Computed values

At the r2SCAN meta-GGA level, the monoclinic Nb5 O15 Sr4(40-1) surface (C2/m) shows a surface formation energy of 1.19 J m⁻².